Computed values

Within MS-B86bl, Sc4Bi3Se (scandium bismuth selenide) [No. 65] (Cmmm atomic arrangement) is found to have a computed band gap of 0.00 eV. Within r²SCAN, Cr2Fe2PtNi3 [I4mm] (remark: doubtful: it relaxed to a cell whose proportions differ from the given one's by over 8%) is found to have a computed band gap of 0.00 eV. Within PBE0-1/3, Ag5Se2Cl [No. 12] is found to have a computed band gap of 3.00 eV. GaVO4 [Cmcm] (on the lattice of AlVO4) was studied in MS1, where its computed band gap equals 3.74 eV. ordered TaGa0.75Al0.25 [No. 25] (+0.5% uniaxial deformation along [001]) was studied in HISS+SOC, where its computed band gap equals 0.00 eV. MgCdZn2S4 (magnesium cadmium zinc sulfide) [No. 121] (+2.25% (001) biaxial strain, out-of-plane dimension fixed) was studied in r2SCANh, where its computed band gap equals 3.01 eV. CdMnS2 (cadmium manganese sulfide) [No. 8] ((100) biaxial strain, ε = -0.5%) was studied in SCAN, where its computed band gap equals 1.84 eV. Experimentally, unstrained Mn0.5Cd0.5S (alloy) has an optical gap of 2.24 eV (powder, direct-gap plot, (αhν)^2, diffuse reflectance Tauc plot). Hf4SnS3Se7 [No. 156] (-0.8% uniaxial deformation along [1-100]) was studied in LDA (remark: doubtful: the gap is so narrow that the bands may be crossed or inverted), where its computed band gap equals 0.09 eV. Within HSE, La2S2HF [No. 51] is found to have a computed band gap of 3.07 eV. K2MnBr4 (potassium manganese bromide) [No. 139] was studied in PBEsol+SOC (remark: not the ground state), where its computed band gap equals 0.97 eV. Ti3CoIr2Si3 [P3m1] (on the lattice of Ti3CoNi2Si3) was studied in r²SCAN, where its computed band gap equals 0.00 eV. Within GGA-PBEsol, orthorhombic perovskite bismuth indate [No. 33] (-1.6% uniaxial deformation along [010]) is found to have a computed band gap of 2.79 eV. Within MS-PBEl, the Mn-Pd-In compound Mn2PdIn [No. 216] is found to have a computed band gap of 0.00 eV. Within HSE, ordered KI1.5Br0.5 [No. 12] is found to have a computed band gap of 2.80 eV. ordered V3Sn0.5Si0.5 [No. 200] was studied in GGA-PBEsol, where its computed band gap equals 0.00 eV. Within HSE12s, ScCo2TaO6 (scandium cobalt tantalum oxide) [No. 146] (remark: doubtful: the cells may be in different spin or electronic states, so their differences needn't come from the stated change) is found to have a computed band gap of 1.83 eV.